At the r2SCAN+U level, Mg1 Mn5 O24 P6 Ti1 (P1) shows a hole mass (along [11−1]) of 11 m_e. According to r2SCAN, O9 P2 Ti2 (P-1) has a hole mass (at 21° from [11−1]) of 6.2 m_e, a hole mass (at 27° from [1−11]) of 13 m_e and a hole mass (at 10° from [011]) of 31 m_e.